Q: What does PBEsol on HSE06 geometries give for a Be$_{C}$ center in 4H-CSi (4H polytype, charge -1, spin 1/2, on the quasi-cubic site of C, about Cs symmetry, nucleus: Si with 3 C at 1.90 to 1.91 Å and 1 Be at 1.97 Å, 1.97 Å from the atom with the most spin, mean of 2 alike) (remark: the isotropic part lacks core polarization)?
A: The A$_{iso}$(²⁹Si) is 19.4 MHz and the anisotropic ²⁹Si hyperfine constant b (A∥ = a + 2b) is 0.45 MHz.